Calculated properties

We ran PBEsol+DMFT on YPtMn (Pmma) (remark: not the ground state) and found that its largest local d moment surviving at long times in the paramagnet is 2.041 μB and its largest unscreened (instantaneous) d-shell local moment is 2.724 μB. We ran PBEsol+DMFT on GaFeMnV (P$\bar{4}$3m) and found that its largest local d moment surviving at long times in the paramagnet is 0.693 μB, its largest unscreened (instantaneous) d-shell local moment is 2.057 μB and its quasiparticle mass enhancement 1/Z is 1.628. We ran PBEsol+DMFT on NbSn3S2Se6 (P3m1) and found that its largest local d moment surviving at long times in the paramagnet is 0.348 μB, its largest unscreened (instantaneous) d-shell local moment is 1.718 μB and its quasiparticle mass enhancement 1/Z is 1.252. When W3MoCu2Co10 (P4/mmm) (at 7.5 GPa) is calculated with PBEsol+DMFT, the largest local d moment surviving at long times in the paramagnet is 0.483 μB, the largest unscreened (instantaneous) d-shell local moment is 1.759 μB and the quasiparticle mass enhancement 1/Z is 1.524. When Cr$_2$LaSi$_2$ (I4/mmm) (-1.6% uniaxial strain along [110]) is calculated with PBEsol+DMFT, the largest local d moment surviving at long times in the paramagnet is 2.166 μB and the largest unscreened (instantaneous) d-shell local moment is 2.868 μB. When MoHfCN (P3m1) is calculated with PBEsol+DMFT, the largest local d moment surviving at long times in the paramagnet is 0.180 μB, the largest unscreened (instantaneous) d-shell local moment is 1.706 μB and the quasiparticle mass enhancement 1/Z is 1.108. When ordered Ba$_{1.5}$Sr$_{0.5}$NiAsO$_6$ (P$\bar{4}$m2) is calculated with PBEsol+DMFT, the largest local d moment surviving at long times in the paramagnet is 0.710 μB, the largest unscreened (instantaneous) d-shell local moment is 1.426 μB and the quasiparticle mass enhancement 1/Z is 2.530. When ZnPd$_4$Co (P4/mmm) is calculated with PBEsol+DMFT, the largest local d moment surviving at long times in the paramagnet is 1.885 μB and the largest unscreened (instantaneous) d-shell local moment is 1.986 μB. We ran PBEsol+DMFT on LaFe3O4 (Pm-3n) and found that its largest local d moment surviving at long times in the paramagnet is 3.569 μB and its largest unscreened (instantaneous) d-shell local moment is 3.637 μB. We ran PBEsol+DMFT on PdTcO$_4$ (P2$_1$/c) (+3% biaxial strain in the (001) plane) and found that its largest local d moment surviving at long times in the paramagnet is 0.585 μB, its largest unscreened (instantaneous) d-shell local moment is 1.812 μB and its quasiparticle mass enhancement 1/Z is 1.582. We ran PBEsol+DMFT on IrTiZr (Imma) and found that its largest local d moment surviving at long times in the paramagnet is 0.133 μB, its largest unscreened (instantaneous) d-shell local moment is 1.601 μB and its quasiparticle mass enhancement 1/Z is 1.080. When Pd$_2$Mo (Cmcm) is calculated with PBEsol+DMFT, the largest local d moment surviving at long times in the paramagnet is 0.136 μB, the largest unscreened (instantaneous) d-shell local moment is 1.840 μB and the quasiparticle mass enhancement 1/Z is 1.138. When Ba2IrNiZn6 (R-3m) (-2% uniaxial strain along [1-100]) is calculated with PBEsol+DMFT, the largest local d moment surviving at long times in the paramagnet is 0.000 μB, the largest unscreened (instantaneous) d-shell local moment is 0.865 μB and the quasiparticle mass enhancement 1/Z is 1.026. We ran PBEsol+DMFT on Co$_3$Ir$_3$W$_2$ (P$\bar{6}$m2) (+0.75% biaxial strain in the (11-20) plane) and found that its largest local d moment surviving at long times in the paramagnet is 0.344 μB, its largest unscreened (instantaneous) d-shell local moment is 1.500 μB and its quasiparticle mass enhancement 1/Z is 1.470. We ran PBEsol+DMFT on NbHfSe$_2$Te$_2$ (C2/m) and found that its largest local d moment surviving at long times in the paramagnet is 0.259 μB, its largest unscreened (instantaneous) d-shell local moment is 1.758 μB and its quasiparticle mass enhancement 1/Z is 1.129. When SnAlFe$_6$C$_2$ (I4/mmm) is calculated with PBEsol+DMFT, the largest local d moment surviving at long times in the paramagnet is 0.876 μB, the largest unscreened (instantaneous) d-shell local moment is 1.924 μB and the quasiparticle mass enhancement 1/Z is 2.315. We ran PBEsol+DMFT on Ni$_3$Pd$_2$PtFe$_4$ (P4mm) and found that its largest local d moment surviving at long times in the paramagnet is 2.595 μB and its largest unscreened (instantaneous) d-shell local moment is 2.813 μB. When Ru$_2$CaS$_5$O (Cm) (+1% uniaxial strain along [100]) is calculated with PBEsol+DMFT, the largest local d moment surviving at long times in the paramagnet is 0.199 μB, the largest unscreened (instantaneous) d-shell local moment is 1.443 μB and the quasiparticle mass enhancement 1/Z is 1.254. When Ni$_7$Ta (Fm$\bar{3}$m) is calculated with PBEsol+DMFT, the largest local d moment surviving at long times in the paramagnet is 0.359 μB, the largest unscreened (instantaneous) d-shell local moment is 1.056 μB and the quasiparticle mass enhancement 1/Z is 1.751. When Ni$_5$Fe$_2$Cr (I4/mmm) (-2% biaxial strain in the (001) plane) is calculated with PBEsol+DMFT, the largest local d moment surviving at long times in the paramagnet is 1.869 μB and the largest unscreened (instantaneous) d-shell local moment is 2.406 μB. When Ni$_5$Co (Cmmm) is calculated with PBEsol+DMFT, the largest local d moment surviving at long times in the paramagnet is 1.318 μB, the largest unscreened (instantaneous) d-shell local moment is 1.763 μB and the quasiparticle mass enhancement 1/Z is 2.561. When Co$_7$Fe (P$\bar{6}$m2) is calculated with PBEsol+DMFT, the largest local d moment surviving at long times in the paramagnet is 1.531 μB, the largest unscreened (instantaneous) d-shell local moment is 2.266 μB and the quasiparticle mass enhancement 1/Z is 2.124. We ran PBEsol+DMFT on ordered Ta$_{0.75}$Nb$_{0.25}$C (Fmm2) and found that its largest local d moment surviving at long times in the paramagnet is 0.124 μB, its largest unscreened (instantaneous) d-shell local moment is 1.658 μB and its quasiparticle mass enhancement 1/Z is 1.022. We ran PBEsol+DMFT on CrS (P6$_3$/mmc) (remark: not the ground state) and found that its largest local d moment surviving at long times in the paramagnet is 2.853 μB and its largest unscreened (instantaneous) d-shell local moment is 3.220 μB. We ran PBEsol+DMFT on GaNiAgSc (F$\bar{4}$3m) and found that its largest local d moment surviving at long times in the paramagnet is 0.099 μB, its largest unscreened (instantaneous) d-shell local moment is 0.997 μB and its quasiparticle mass enhancement 1/Z is 1.199. We ran PBEsol+DMFT on MnNaCs$_2$H$_6$ (P$\bar{3}$m1) (-3% biaxial strain in the (0001) plane) and found that its largest local d moment surviving at long times in the paramagnet is 2.246 μB and its largest unscreened (instantaneous) d-shell local moment is 2.525 μB. When Co$_2$ZrSb$_2$ (P$\bar{3}$m1) is calculated with PBEsol+DMFT, the largest local d moment surviving at long times in the paramagnet is 0.200 μB, the largest unscreened (instantaneous) d-shell local moment is 1.393 μB and the quasiparticle mass enhancement 1/Z is 1.349. When CuPd$_6$Fe (P4/mmm) is calculated with PBEsol+DMFT, the largest local d moment surviving at long times in the paramagnet is 2.992 μB and the largest unscreened (instantaneous) d-shell local moment is 3.101 μB. We ran PBEsol+DMFT on ScTiPt (P-62m) and found that its largest local d moment surviving at long times in the paramagnet is 0.210 μB, its largest unscreened (instantaneous) d-shell local moment is 1.651 μB and its quasiparticle mass enhancement 1/Z is 1.142. We ran PBEsol+DMFT on Ti2ZnN (R-3m) (+0.8% uniaxial strain along [1-100]) and found that its largest local d moment surviving at long times in the paramagnet is 0.119 μB, its largest unscreened (instantaneous) d-shell local moment is 1.577 μB and its quasiparticle mass enhancement 1/Z is 1.187. When Co$_6$WTa (Pmm2) (-1% biaxial strain in the (001) plane) is calculated with PBEsol+DMFT, the largest local d moment surviving at long times in the paramagnet is 0.346 μB, the largest unscreened (instantaneous) d-shell local moment is 1.459 μB and the quasiparticle mass enhancement 1/Z is 1.525. When CrRu6Sn (P4/mmm) is calculated with PBEsol+DMFT, the largest local d moment surviving at long times in the paramagnet is 0.324 μB, the largest unscreened (instantaneous) d-shell local moment is 2.045 μB and the quasiparticle mass enhancement 1/Z is 1.270.